DFT results

Task: estimate the r2SCAN meta-GGA result for CaRh2In2 (space group P4/mbm).
Answer: interband ε2 at 3 eV 11 and interband ε2 at 5 eV 7.5

Q: What does r2SCAN meta-GGA give for BaPd4Bi2 (space group I4/mcm)?
A: The heat of formation is -0.51 eV per atom.